Relaxed structures from a DFT study of an O vacancy near the interface of nitrided SiO2 on 4H-SiC(11-20)

They can include metastable forms and reference structures, such as a clean host or a free molecule. Learned potentials proposed many of the starting structures, and made any amorphous part.

A periodic cell (C136H8N24O119Si214), relaxed in HSE06:
501
Lattice="10.6618 10.0772 0 -10.6618 10.0772 0 0.2082 1.0451 27.3764" pbc="T T T"
Si -8.028 10.244 0.614
Si 2.633 10.238 0.609
C -7.939 12.206 0.582
C 2.723 12.203 0.58
Si 0.95 2.88 0.658
Si -0.709 5.385 0.695
Si -4.463 7.814 0.724
Si 6.203 7.813 0.726
C -4.359 9.688 0.715
C 6.305 9.687 0.716
Si -2.648 10.481 0.733
Si 8.015 10.482 0.741
Si 0.948 12.955 0.654
Si -0.718 15.462 0.686
Si 4.591 5.282 0.8
Si 0.944 7.834 0.793
Si -4.399 12.928 0.804
Si 6.263 12.929 0.806
Si 4.591 15.359 0.8
Si 0.939 17.917 0.781
N -4.451 4.601 0.918
N 0.874 4.64 0.873
N -6.032 7.032 0.925
N 4.633 7.032 0.925
N -0.643 7.132 0.918
N -9.654 9.602 0.869
N 1.007 9.596 0.868
N -2.815 12.226 0.93
N 7.846 12.228 0.934
N -4.451 14.678 0.918
N 0.868 14.717 0.863
N -0.647 17.21 0.912
C 0.039 2.125 2.148
C -1.728 4.666 2.135
C -7.042 9.655 2.139
C 3.62 9.654 2.136
C 0.039 12.201 2.145
C -1.729 14.742 2.132
Si 0.076 0.236 2.185
Si -1.752 2.775 2.192
C 3.581 4.638 2.236
Si -3.497 5.282 2.213
Si 1.818 5.269 2.22
C 1.88 7.149 2.24
C -3.453 7.169 2.162
C 7.21 7.168 2.165
Si -7.013 7.748 2.22
Si 3.651 7.748 2.222
Si -1.678 7.796 2.192
C -1.698 9.698 2.16
C 8.964 9.698 2.166
Si -5.286 10.337 2.212
Si 0.076 10.311 2.182
Si 5.376 10.337 2.212
Si -7.081 12.818 2.217
Si 3.579 12.817 2.216
Si -1.752 12.851 2.189
C 3.578 14.714 2.233
Si 1.814 15.346 2.212
Si -3.498 15.358 2.213
C 1.877 17.227 2.228
Si -1.678 17.872 2.191
C -5.318 12.219 2.261
C 5.343 12.219 2.262
Si 0.916 2.749 3.733
Si -0.84 5.281 3.734
Si -4.362 7.795 3.739
Si 6.301 7.795 3.741
C -4.375 9.688 3.737
C 0.938 9.684 3.749
C 6.287 9.688 3.737
Si -7.943 10.292 3.719
Si -2.593 10.323 3.738
Si 2.719 10.292 3.717
Si 8.069 10.323 3.741
C -7.971 12.191 3.738
C 2.69 12.191 3.737
Si 0.916 12.826 3.731
Si -0.841 15.358 3.731
C 0.933 4.641 3.76
C -4.378 4.658 3.769
Si 4.495 5.272 3.773
C -6.142 7.172 3.776
C -0.829 7.182 3.759
C 4.521 7.172 3.777
Si 0.959 7.791 3.766
C -9.723 9.684 3.75
C -2.6 12.225 3.76
C 8.062 12.226 3.762
Si -4.391 12.841 3.773
Si 6.27 12.842 3.774
C -4.378 14.735 3.77
C 0.933 14.719 3.755
Si 4.493 15.348 3.771
C -0.829 17.258 3.757
Si 0.959 17.868 3.76
Si 0.059 0.237 5.29
C 0.048 2.131 5.283
Si -1.724 2.76 5.297
C -1.724 4.649 5.279
C 3.603 4.638 5.298
Si -3.498 5.282 5.297
Si 1.826 5.271 5.293
C -3.485 7.175 5.28
C 1.844 7.168 5.296
C 7.178 7.175 5.282
Si -7.041 7.794 5.296
Si -1.712 7.798 5.291
Si 3.621 7.794 5.297
C -7.048 9.684 5.27
C -1.717 9.687 5.28
C 3.614 9.684 5.269
C 8.945 9.687 5.282
Si -5.269 10.314 5.277
Si 0.059 10.315 5.288
Si 5.393 10.314 5.277
C -5.283 12.209 5.295
C 0.048 12.208 5.281
C 5.379 12.209 5.295
Si -7.064 12.825 5.282
Si -1.724 12.837 5.295
Si 3.598 12.825 5.28
C -1.723 14.726 5.277
C 3.602 14.715 5.296
Si 1.826 15.348 5.289
Si -3.497 15.359 5.297
C 1.843 17.245 5.292
Si -1.711 17.875 5.29
Si 0.938 2.755 6.822
C -4.389 4.648 6.83
C 0.94 4.643 6.828
Si -0.832 5.279 6.819
Si 4.496 5.275 6.829
C -6.157 7.171 6.832
C -0.824 7.173 6.824
C 4.506 7.171 6.832
Si -4.381 7.798 6.815
Si 0.951 7.795 6.825
Si 6.281 7.798 6.815
C -9.715 9.684 6.832
C -4.385 9.686 6.815
C 0.946 9.684 6.829
C 6.277 9.686 6.815
Si -7.941 10.315 6.817
Si -2.609 10.318 6.819
Si 2.721 10.315 6.816
Si 8.054 10.318 6.82
C -7.948 12.208 6.824
C -2.616 12.213 6.83
C 2.714 12.208 6.823
C 8.046 12.213 6.832
Si -4.393 12.836 6.826
Si 0.939 12.832 6.819
Si 6.269 12.837 6.827
C -4.389 14.725 6.829
C 0.941 14.721 6.825
Si -0.832 15.356 6.818
Si 4.496 15.352 6.828
C -0.824 17.25 6.823
Si 0.951 17.872 6.823
C -3.489 7.174 8.345
C 7.173 7.173 8.345
Si -5.276 10.319 8.348
Si 5.386 10.319 8.347
C 0.05 2.131 8.36
Si -1.726 2.757 8.368
C -1.724 4.646 8.357
C 3.605 4.646 8.362
Si -3.497 5.281 8.36
Si 1.83 5.276 8.36
C 1.842 7.171 8.354
Si -7.047 7.797 8.364
Si -1.714 7.796 8.354
Si 3.616 7.797 8.365
C -7.053 9.687 8.359
C -1.718 9.685 8.356
C 3.61 9.687 8.357
C 8.944 9.685 8.357
Si 0.057 10.315 8.37
C -5.284 12.212 8.354
C 0.05 12.208 8.357
C 5.378 12.213 8.354
Si -7.06 12.834 8.365
Si -1.726 12.834 8.366
Si 3.603 12.835 8.363
C -1.724 14.723 8.356
C 3.605 14.724 8.361
Si -3.497 15.358 8.358
Si 1.83 15.354 8.357
C 1.841 17.249 8.353
Si -1.714 17.873 8.354
Si 0.057 20.393 8.374
Si 0.93 2.751 9.901
C 0.937 4.641 9.894
C -4.389 4.651 9.894
Si -0.838 5.274 9.896
Si 4.499 5.28 9.892
C -6.15 7.178 9.9
C -0.82 7.169 9.883
C 4.513 7.177 9.9
Si -4.374 7.8 9.878
Si 0.958 7.793 9.887
Si 6.288 7.8 9.878
C -9.716 9.684 9.925
C -4.384 9.688 9.876
C 0.947 9.683 9.918
C 6.278 9.688 9.875
Si -7.941 10.315 9.906
Si -2.607 10.318 9.894
Si 2.722 10.315 9.902
Si 8.055 10.318 9.894
C -7.953 12.21 9.909
C -2.621 12.211 9.904
C 2.71 12.211 9.908
C 8.041 12.212 9.906
Si -4.397 12.839 9.885
Si 0.932 12.83 9.897
Si 6.265 12.84 9.886
C -4.389 14.728 9.892
C 0.938 14.719 9.891
Si -0.838 15.351 9.894
Si 4.499 15.358 9.891
C -0.82 17.246 9.883
Si 0.956 17.871 9.887
C 0.039 2.127 11.437
C -1.739 4.64 11.439
C 3.618 4.656 11.426
Si -3.511 5.286 11.43
Si 1.832 5.266 11.422
C -3.48 7.182 11.404
C 1.854 7.173 11.407
C 7.181 7.181 11.404
Si -7.03 7.799 11.442
Si -1.694 7.799 11.415
Si 3.633 7.798 11.443
C -1.72 9.691 11.432
C 3.612 9.695 11.445
C 8.94 9.69 11.433
Si -5.265 10.324 11.406
Si 5.397 10.323 11.404
C -5.283 12.224 11.413
C 0.04 12.204 11.43
C 5.38 12.225 11.414
Si -7.072 12.841 11.449
Si 3.591 12.842 11.448
C -1.739 14.716 11.436
C 3.618 14.734 11.425
Si 1.833 15.345 11.419
Si -3.511 15.362 11.427
C 1.851 17.252 11.407
Si -1.695 17.875 11.415
Si -1.744 2.745 11.456
C -7.053 9.696 11.45
Si 0.056 10.307 11.468
Si -1.743 12.822 11.453
Si 0.053 20.384 11.481
Si -0.818 5.284 12.948
C -0.765 7.171 12.942
C -4.366 9.694 12.941
C 6.292 9.692 12.939
Si -0.818 15.36 12.944
C -0.77 17.246 12.942
Si 0.885 2.716 13.004
C 0.928 4.623 12.966
Si 4.481 5.29 12.983
C -6.104 7.173 13.004
C 4.558 7.172 13.007
Si -4.339 7.8 12.958
Si 1.003 7.789 12.961
Si 6.322 7.796 12.959
Si -7.961 10.338 12.997
Si -2.589 10.299 12.997
Si 2.707 10.339 12.99
Si 8.068 10.298 12.995
C -8 12.221 13.027
C -2.644 12.204 13.027
C 2.664 12.222 13.025
C 8.017 12.204 13.029
Si -4.413 12.846 12.964
Si 0.889 12.797 12.994
Si 6.249 12.849 12.966
C -4.397 14.736 13.001
C 0.929 14.701 12.961
C 6.266 14.74 13.007
Si 4.481 15.367 12.983
Si 0.997 17.867 12.962
C 0.953 9.678 13.068
C 0.945 19.755 13.092
N -3.329 7.145 14.248
N 2.025 7.107 14.224
N -5.442 12.218 14.237
N 5.221 12.22 14.239
N 2.019 17.181 14.218
N -0.096 2.001 14.317
N 3.49 4.626 14.293
N -1.648 9.58 14.331
N 8.997 9.573 14.327
N -0.09 12.082 14.304
N 3.49 14.702 14.292
N -3.335 17.211 14.253
Si 1.883 5.374 14.392
Si -1.72 7.819 14.413
Si -5.316 10.457 14.357
Si 5.347 10.459 14.357
Si -7.02 12.952 14.45
Si 1.884 15.449 14.387
Si -3.42 15.456 14.445
Si -1.728 17.891 14.412
Si -1.674 2.769 14.522
C -1.667 4.673 14.536
Si -3.421 5.393 14.45
Si -7.073 7.825 14.463
Si 3.597 7.828 14.471
C -7.013 9.69 14.467
C 3.65 9.693 14.464
Si -1.669 12.844 14.518
Si 3.642 12.952 14.452
C -1.663 14.747 14.533
Si -0.064 10.333 14.551
Si -0.089 20.406 14.589
H -7.522 10.045 15.372
H 3.141 10.048 15.369
O -4.329 10.113 15.578
O 6.341 10.117 15.57
O 0.918 5.165 15.707
O -1.018 7.116 15.725
O 0.92 15.238 15.703
O -1.019 17.192 15.725
O -4.212 4.994 15.799
H -2.244 12.349 15.787
H 8.407 12.354 15.789
O -4.211 15.011 15.781
Si -0.679 5.51 15.901
O -6.493 7.339 15.898
O 4.196 7.364 15.908
Si -0.676 15.585 15.896
O -7.516 12.604 15.976
O 3.148 12.605 15.98
O 0.434 9.917 16.074
O 0.319 19.996 16.148
O 4.146 4.683 17.11
Si 6.463 10.024 17.147
O 4.146 14.764 17.108
Si -4.292 10.019 17.159
Si -4.933 15.123 17.202
Si 5.718 15.161 17.216
O -1.103 5.08 17.401
Si -6.073 7.627 17.427
Si 4.675 7.612 17.428
Si -7.335 13.399 17.393
Si 3.349 13.394 17.398
O -1.089 15.163 17.401
O 7.883 9.393 17.521
O -5.566 9.147 17.621
O -2.93 9.324 17.605
O 5.239 9.107 17.653
Si 0.527 9.977 17.707
O 6.462 11.504 17.745
O -4.886 6.588 17.788
O 5.851 6.552 17.75
O -4.255 11.493 17.761
Si 0.251 20.033 17.809
O 1.892 3.559 18.062
O 0.426 11.52 18.134
O 1.926 13.644 18.09
O 0.365 1.441 18.196
O -4.259 14.074 18.216
O 6.411 14.103 18.211
O 1.936 9.404 18.253
O 3.346 17.469 18.423
O 3.464 7.36 18.463
O -6.447 12.582 18.48
O 4.257 12.575 18.469
O 1.568 19.332 18.462
O -0.609 9.177 18.552
Si -4.843 12.65 18.69
Si 5.864 12.658 18.673
Si 8.762 9.416 18.883
Si 0.942 2.678 19.031
Si -0.776 5.051 18.981
Si -2.154 9.302 19.012
Si 0.96 12.742 19.021
Si -0.77 15.104 18.98
O 0.448 6.063 19.317
Si 2.752 8.514 19.335
O -0.333 3.572 19.448
O -0.339 13.612 19.418
O 0.464 16.097 19.354
Si 2.631 18.54 19.392
O -2.44 18.173 19.677
O -2.766 8.048 19.818
O -2.033 5.524 19.893
O -2.416 10.613 19.938
O 8.353 10.651 19.889
O -2.021 15.595 19.887
O -6.854 9.357 20.047
O 3.931 9.351 20.045
O -4.378 12.429 20.201
O 6.36 12.436 20.175
O -8.844 12.284 20.299
O 1.807 12.264 20.305
O 1.811 7.904 20.503
O 1.875 17.834 20.634
Si 0.673 6.796 20.746
Si -2.143 16.99 20.726
Si -2.214 6.883 20.773
Si 0.711 16.751 20.821
Si -3.496 11.294 20.942
Si 7.264 11.307 20.902
O -0.745 7.417 21.231
O -0.685 17.401 21.321
Si -6.153 9.784 21.441
Si 4.598 9.83 21.429
O -4.57 10.148 21.374
O 6.19 10.165 21.36
O 3.804 11.179 21.795
Si -8.313 11.938 21.767
Si 2.382 11.925 21.761
O 1.037 5.722 21.906
O -6.933 11.125 21.859
O 1.058 15.646 21.946
O -3.197 16.793 21.936
O -3.176 6.633 22.035
O -2.679 12.046 22.123
O 8.072 12.058 22.093
O -6.354 8.583 22.503
O 4.339 8.666 22.517
O 1.241 11.022 22.486
O -9.494 11.081 22.483
O -7.996 13.26 22.646
O -0.968 4.123 22.66
O 2.664 13.242 22.66
O -1.001 14.156 22.682
O 7.016 14.31 22.936
O -3.661 14.366 22.861
Si -2.329 3.284 23.028
Si -2.393 13.365 23.031
Si 0.187 5.168 23.173
Si 0.171 15.164 23.215
Si -3.804 15.947 23.204
Si -3.812 5.808 23.289
O -5.349 6.322 23.538
O 5.32 6.369 23.48
Si -5.726 7.896 23.819
Si 4.947 7.932 23.814
O -0.479 6.373 23.987
O -0.445 16.412 24.007
O -4.276 8.543 24.058
O 6.398 8.562 24.074
Si 1.022 10.835 24.076
Si -9.642 10.867 24.078
Si 2.324 3.409 24.209
Si 2.331 13.44 24.227
O 1.217 4.564 24.251
O 1.169 14.539 24.308
O -0.544 10.809 24.402
O -8.758 9.611 24.531
O 10.137 10.736 24.454
O 1.83 9.545 24.57
O -2.188 12.878 24.568
O 8.574 12.862 24.555
O -2.957 16.103 24.588
O -2.969 5.997 24.668
O 1.707 12.085 24.839
O -9.017 12.158 24.826
O -3.111 10.519 25.021
O 7.569 10.527 25.043
O -1.765 18.341 25.049
Si -1.563 6.668 25.125
O -6.667 8.24 25.106
O 3.991 8.245 25.097
O -1.781 8.266 25.058
O -7.058 13.83 25.112
O 3.608 13.827 25.114
Si -1.557 16.742 25.108
Si -3.239 8.934 25.204
Si 7.443 8.939 25.215
Si -1.801 11.438 25.185
Si 8.894 11.424 25.205
Si -7.816 9.183 25.769
Si 2.832 9.162 25.777
O -1.122 6.136 26.59
O -3.764 8.405 26.629
O 6.921 8.401 26.639
O -7.273 10.493 26.625
O 3.38 10.479 26.621
Si -6.616 14.072 26.643
Si 4.047 14.07 26.644
O -1.15 16.211 26.586
H 0.419 3.618 26.798
O 1.91 8.349 26.829
O -1.512 11.419 26.77
O 9.167 11.425 26.79
H 0.416 13.685 26.797
O 1.889 18.456 26.797
O 4.116 5.62 26.869
O -5.068 13.55 26.853
O 5.596 13.55 26.855
O 4.117 15.695 26.868
H -4.692 11.078 27.202
H 5.975 11.078 27.202
